Computed values

| Compound | Symmetry | Theory | Stiffness coefficient c44 [GPa] | Stiffness coefficient c55 [GPa] | Stiffness coefficient c66 [GPa] | Stiffness coefficient c14 [GPa] | Stiffness coefficient c15 [GPa] | Stiffness coefficient c16 [GPa] |
|---|---|---|---|---|---|---|---|---|
| Na2CaP2O7 | P-1 | r2SCAN | 19.8 | 25.7 | 37.3 | -2.4 | -1.8 | -2.7 |